* MgPdPt (space group Cmmm): r2SCAN net magnetic moment 0.00 μB/atom
* TiRuRhIn (space group P4/nmm): r²SCAN with the coupling to phonons Sommerfeld coefficient γ in r2SCAN 1.40 mJ/(mol K²)